| Formula | Space group | System | experimental value | Functional | Remark | Surface formation energy [J/m²] |
|---|---|---|---|---|---|---|
| (100) PtCuAl₂ surface | P2₁ | slab thickness = 14.2 Å | - | GGA-PBEsol | - | 1.82 |
| ZrNb3C4 | R-3m | (11-20) surface, 4.8 Å film | - | r²SCAN | - | 3.40 |
| (010) ordered W₀.₅Mo₀.₅Si₂ surface | Cmmm | slab thickness = 3.9 Å | - | GGA-PBE | doubtful: it includes the strain energy of another functional's geometry | 2.36 |
| carborundum (SiC) | P6₃/mmc | (101̄0) facet, slab thickness = 7.4 Å | SiC (phase not stated): mean surface energy = 2.8 J/m² (ceramic) | MACE-MPA-0 (machine-learned potential) | - | 1.65 |